crystal	space group	case	method	result	experiment
rhombohedral In5GaAlP7 (indium gallium aluminum phosphide)	R3m	-	PET-OMat-S (machine-learned potential)	bulk modulus 63 GPa	-
orthorhombic FeAl intermetallic	Pnma	-	r2SCAN meta-GGA	total magnetic moment per atom 1.15 μB per atom	-
chalcopyrite GeMgP2	-	at a pressure of 3 GPa	HSE06 hybrid DFT	computed E_g 2.00 eV	GeMgP2 (sphalerite, F-43m) at ambient pressure: band gap = 2.0 eV
Ca2Ag2Bi2Se3S3	Pm	-	DFT (PBEsol)	atomic volume 24.9 Å^3/atom	-